Simulation summary

Q: What does r²SCAN+rVV10 on rescaled r²SCAN geometries give for F trapped at a vacancy in Hf (P63/mmc) (vacancies in equilibrium, under 1 bar of F2, if no compound forms) (remark: not checked against measurements; beyond the dilute limit, so only a formal value)?
A: The common logarithm of the equilibrium F-to-host atom ratio in solid solution at 100 °C is 24.5, the common logarithm of the equilibrium F-to-host atom ratio in solid solution at 400 °C is 12.2 and the common logarithm of the equilibrium F-to-host atom ratio in solid solution at 800 °C is 6.5.

Task: estimate the PBEsol on rescaled r²SCAN geometries result for the Fᵢ defect in Re (P6₃/mmc) (under 1 bar each of HF and H2, if no compound forms) (remark: not checked against measurements).
Answer: common logarithm of the equilibrium F-to-host atom ratio in solid solution at 100 °C -72.2, common logarithm of the equilibrium F-to-host atom ratio in solid solution at 400 °C -42.2 and common logarithm of the equilibrium F-to-host atom ratio in solid solution at 800 °C -28.2

Task: estimate the r²SCAN+rVV10 on rescaled r²SCAN geometries result for the Fᵢ defect in MoSi₂ (I4/mmm) (under 1 bar of F2, if no compound forms) (remark: not checked against measurements).
Answer: common logarithm of the equilibrium F-to-host atom ratio in solid solution at 100 °C -36.1, common logarithm of the equilibrium F-to-host atom ratio in solid solution at 400 °C -21.8 and common logarithm of the equilibrium F-to-host atom ratio in solid solution at 800 °C -15.1

Q: What does PBEsol on rescaled r²SCAN geometries give for interstitial F in Ti2CN (I41/amd) (F takes a site of N and pushes that atom out, under 1 bar of F2, if no compound forms) (remark: not checked against measurements; the lowest interstitial has a host atom off its site, which may take a high barrier to reach; in the undisturbed crystal it would dissolve less, bind to vacancies much more strongly and perhaps move faster)?
A: The common logarithm of the equilibrium F-to-host atom ratio in solid solution at 100 °C is -16.1, the common logarithm of the equilibrium F-to-host atom ratio in solid solution at 400 °C is -10.7 and the common logarithm of the equilibrium F-to-host atom ratio in solid solution at 800 °C is -8.1.